Computed values

Ga2O6Pb3 (I4/mmm) / DFT-PBEsol / average electron effective mass: 0.39 m₀
Ag2K2S4Th (C2/m), +1.6% uniaxial strain along [100], other dimensions held / DFT-HSE06 / average nearest-neighbor distance: 2.764 Å / d_min(Ag–first shell): 2.560 Å / maximum first-shell bond length around silver: 2.945 Å